First-principles data

Compound, Space group, Theory, Formation enthalpy [eV atom⁻¹]
ordered Hf0.5Zr0.5N, "P-6m2, hexagonal", r2SCAN, -2.0
In2Ga2N3As, "Cm, monoclinic", PET-OMAD-S (machine-learned potential), 0.0